First-principles data

polar orthorhombic (Pca21) ZrO2 with Lu on 18.8% of the cation sites and compensating vacancies on 4.69% of the O sites, stress-free, one quasi-random Zr26Lu6O61 cell by DFT (LDA) (remark: not checked against measurements; the polar phase is strongly distorted) → lattice constant a 5.163 angstrom, lattice parameter b 5.072 angstrom, c 5.079 angstrom
BaPb3 (R-3m, #166), r2SCAN structure by LAK → average Fermi velocity 7.20 ×10⁵ m/s
process e⁻ + Ta(SH)3 → Ta(SH)2⁻ + SH (DEA, gas phase) by CCSD(T)//ωB97X-D3(BJ) (remark: not checked against measurements; a ground state's spin is unsure; the neutral has a lower form) → minimum energy thermochemically required for the reaction at 0 K 2.50 eV
the gas-phase dissociative electron attachment e⁻ + Ru(OMe)2 → Ru(OMe)⁻ + OCH3 by ωB97M-V//ωB97X-D3(BJ) (remark: not checked against measurements; a ground state's spin is unsure) → minimum energy thermochemically required for the reaction at 0 K 2.48 eV